First-principles data

AlTiSbO6 (P42nm) by r²SCAN => shear modulus 128 GPa, Young's modulus 322 GPa
Rb₂MgAlGe₂ (#51) by r²SCAN => shear modulus 15 GPa, Young's modulus 38 GPa
CaHfTeO₆ (#33) by r²SCAN => shear modulus 77 GPa, Young's modulus 194 GPa
HfSn₂ (#70) by r2SCAN+rVV10 => shear modulus 57 GPa, Young's modulus 144 GPa
Nb5Ge4 (Pnma) by r²SCAN => shear modulus 73 GPa, Young's modulus 192 GPa
Li₁₀Lu₁₀O₁₉ (#44) by r²SCAN => shear modulus 62 GPa, Young's modulus 157 GPa
NaCr₄Tc(CO)₂₀(C₂HNF₂)₃(CN)F₂ (#1) by r2SCAN+rVV10 => shear modulus 5 GPa, Young's modulus 12 GPa
Ru2Ge3 (Pbcn) by r²SCAN => shear modulus 105 GPa, Young's modulus 264 GPa
Bi₁₂GeO₂₀ (#197) by r²SCAN => shear modulus 33 GPa, Young's modulus 84 GPa; vs experiment: shear modulus = 32 GPa, Young's modulus = 82 GPa
Zr₂Nb₃Si₄ (#14) by r²SCAN => shear modulus 117 GPa, Young's modulus 289 GPa
CeMn₇Pt₂₄ (#221) by r²SCAN => shear modulus 79 GPa, Young's modulus 213 GPa
Na2YBiTe4 (P2/m) by r2SCAN+rVV10 => shear modulus 20 GPa, Young's modulus 51 GPa
K₂Ba₃Mg₂H₁₂ (#166) by r²SCAN => shear modulus 18 GPa, Young's modulus 44 GPa
NaTiS₄ (#14) by r2SCAN+rVV10 => shear modulus 17 GPa, Young's modulus 43 GPa
Hg4BeSe5 (I-4) by r2SCAN+rVV10 => shear modulus 18 GPa, Young's modulus 48 GPa
ZrPtAu (#107) by r²SCAN => shear modulus 69 GPa, Young's modulus 182 GPa